DFT results

At the DFT (r2SCAN) level, an interstitial hydrogen atom in Ta4Co6Rh5Ir (space group I-4m2) shows an Eb of one added H atom of 0.37 eV, a relaxation volume of one H interstitial of 0.3 Å³, a M_tot(host cell + one H atom) − M_tot(host cell) of -1.07 μB and a net moment loss −ΔM on addition of one H atom of 1.07 μB. According to DFT (r2SCAN), interstitial H in Hf3Zr4TaC4N4 (space group I4/mmm) has an Eb of one added H atom of -1.64 eV and a relaxation volume of one H interstitial of 2.7 Å³. At the DFT (r2SCAN) level, an interstitial hydrogen atom in Ni16Si31B (space group I-43m) shows an Eb of one added H atom of -0.26 eV, a relaxation volume of one H interstitial of 5.8 Å³ and a M_tot(host cell + one H atom) − M_tot(host cell) of 0.00 μB. At the DFT (r2SCAN) level, an interstitial hydrogen atom in Ti2V4C5 (space group C2/m) shows an Eb of one added H atom of 0.78 eV, a relaxation volume of one H interstitial of 0.1 Å³ and a M_tot(host cell + one H atom) − M_tot(host cell) of 0.00 μB. According to DFT (r2SCAN), an interstitial hydrogen atom in InHf4N3 (space group P63/mmc) has an Eb of one added H atom of -0.27 eV, a relaxation volume of one H interstitial of 2.2 Å³ and a M_tot(host cell + one H atom) − M_tot(host cell) of 0.00 μB. According to DFT (r2SCAN), interstitial H in YScMg14 (space group Cm) has an Eb of one added H atom of 1.07 eV, a relaxation volume of one H interstitial of 0.8 Å³ and a M_tot(host cell + one H atom) − M_tot(host cell) of 1.07 μB. According to DFT (r2SCAN), an interstitial hydrogen atom in W2Ru5BeB2 (space group P4/mbm) has an Eb of one added H atom of -0.21 eV, a relaxation volume of one H interstitial of 2.4 Å³ and a M_tot(host cell + one H atom) − M_tot(host cell) of 0.00 μB. According to DFT (r2SCAN), an interstitial hydrogen atom in Nb29N50 (space group Amm2) has an Eb of one added H atom of 2.52 eV, a relaxation volume of one H interstitial of -0.4 Å³ and a M_tot(host cell + one H atom) − M_tot(host cell) of -0.91 μB. According to DFT (r2SCAN), an interstitial hydrogen atom in beryllium silicon nitride (space group Pmc21) (remark: in a cell of 24 atoms) has an Eb of one added H atom of -3.51 eV and a relaxation volume of one H interstitial of 2.8 Å³. According to DFT (r2SCAN), interstitial H in Co7Ga (space group Fm-3m) has an Eb of one added H atom of -0.19 eV, a relaxation volume of one H interstitial of 1.9 Å³, a M_tot(host cell + one H atom) − M_tot(host cell) of -0.29 μB and a net moment loss −ΔM on addition of one H atom of 0.29 μB. According to DFT (r2SCAN), an interstitial hydrogen atom in VMoC2 (space group P63/mmc) has an Eb of one added H atom of -0.59 eV, a relaxation volume of one H interstitial of 2.8 Å³ and a M_tot(host cell + one H atom) − M_tot(host cell) of 0.96 μB. At the DFT (r2SCAN) level, an interstitial hydrogen atom in Ti19N21 (space group Cm) shows an Eb of one added H atom of 1.09 eV, a relaxation volume of one H interstitial of -0.2 Å³ and a M_tot(host cell + one H atom) − M_tot(host cell) of 0.00 μB. According to DFT (r2SCAN), an interstitial hydrogen atom in NaCa2Zn2Ga9 (space group Immm) has an Eb of one added H atom of -0.38 eV, a relaxation volume of one H interstitial of 3.8 Å³ and a M_tot(host cell + one H atom) − M_tot(host cell) of 0.00 μB. According to DFT (r2SCAN), an interstitial hydrogen atom in Mn2Fe3GeSi2 (space group Cmcm) has an Eb of one added H atom of -0.03 eV, a relaxation volume of one H interstitial of 1.1 Å³, a M_tot(host cell + one H atom) − M_tot(host cell) of -0.03 μB and a net moment loss −ΔM on addition of one H atom of 0.03 μB.